We ran hybrid DFT (HSE06) on La2Fe2GeSi (P4mm) and found that its calculated band gap is 0.0 eV.